Simulation summary

1. Cu(P(CH3)3)(acac) adsorbed on Al-terminated θ-CuAl2(001) precovered with 2.7 CH3CH(CH2)CH3 per nm², 1.83 nm² cell, acac: acetylacetonate: rev-vdW-DF2 (remark: the surface itself rearranges; a bond is so stretched that an adsorbate may be little more than its pieces; the layer rearranges into a higher form than its reference, and a lower one may exist; an adsorbed state may be short-lived; it may split as it lands; the search may have missed a lower arrangement of the layer) closest Cu(ads)–Al(surf) contact 2.43 angstrom, closest O(ads)–Al(surf) contact 1.83 angstrom, closest C(ads)–Al(surf) contact 2.09 angstrom, max. C-C bond length (adsorbate) 1.52 angstrom, length of the longest C-O bond within the adsorbed species 1.52 angstrom, Cu-P bond length of the adsorbed species 2.26 angstrom